{"compound": "bixbyite indium oxide", "space_group": "Ia-3, No. 206", "system": "vacancy–N defect pair (V_{In}–N_{O}), In sublattice position coordinated by 6 O atoms, mean separation 2.19 Å, total spin magnetization 1 μB (charge state +1), 2 μB (charge state 0), metastable state of the +1 defect", "method": "r2SCAN", "remark": "one charge is never the lowest (negative U); from an extrapolated curve; such values missed their lab check", "relaxation energy (charge 0, from the geometry of charge +1) [eV]": 1.32, "Huang Rhys factor (charge 0, from the geometry of charge +1)": 47}
{"compound": "cubic diamond (carbon)", "system": "Na on a lattice site (Na_{C}), net spin moment: 2 μB for charge -1, 1 μB for charge -2", "method": "DD-r2SCAN", "remark": "the spin is unsure; such values missed their lab check", "relaxation energy (charge -1, from the geometry of charge -2) [eV]": 0.14, "Huang Rhys factor (charge -1, from the geometry of charge -2)": 3.6, "effective phonon energy (charge -1, along the -1/-2 configuration coordinate) [meV]": 38, "relaxation energy (charge -2, from the geometry of charge -1) [eV]": 0.14, "Huang Rhys factor (charge -2, from the geometry of charge -1)": 3.8, "effective phonon energy (charge -2, along the -1/-2 configuration coordinate) [meV]": 37}
{"compound": "4H-silicon carbide", "system": "H–vacancy defect pair (Hᵢ–V_{C}), at the h site of C, total magnetic moment 0 μ_B for q = +3 and 1 μ_B for q = +2, metastable configuration for q = +3", "method": "r2SCAN", "remark": "one charge is never the lowest (negative U); such values missed their lab check", "relaxation energy (charge +3, from the geometry of charge +2) [eV]": 0.61, "relaxation energy (charge +2, from the geometry of charge +3) [eV]": 0.74}
{"compound": "corundum (Al2O3)", "system": "Bi on Al's site, net spin 0 μB at charge 0 and 1 μB at charge -1", "method": "HISS", "remark": "such values missed their lab check", "relaxation energy (charge 0, from the geometry of charge -1) [eV]": 1.63, "Huang Rhys factor (charge 0, from the geometry of charge -1)": 47, "effective phonon energy (charge 0, along the 0/-1 configuration coordinate) [meV]": 29, "relaxation energy (charge -1, from the geometry of charge 0) [eV]": 1.71, "Huang Rhys factor (charge -1, from the geometry of charge 0)": 54, "effective phonon energy (charge -1, along the 0/-1 configuration coordinate) [meV]": 26}